## ordered W0.5Mo0.5 (space group #123), (110) facet, 6.7 Å thin film
PET-OMAD-S (machine-learned potential) results
surface energy: 3.31 J m-2

## alpha-quartz germanium dioxide (space group #154)
HSEsol results
computed band-gap energy: 5.02 eV
expt.: band gap = 6.6 eV (hexagonal, quartz type)